O vacancy with added H near the interface of SiO2 on the polar faces of 4H-SiC (model 3), 0.8 Å into the amorphous SiO2 from interface 1, the Si face, (0001), of 4H-SiC against SiO2 | r²SCAN (remark: one site in one model; not checked against measurements) | H binding energy at fixed charge state q = +1 (free-atom reference, positive = bound) 4.29 eV | binding energy relative to an isolated H atom (positive if bound) with the Fermi level at the 4H-SiC valence band maximum 2.89 eV | binding energy relative to an isolated H atom with the Fermi level at midgap of 4H-SiC (positive = bound) 1.59 eV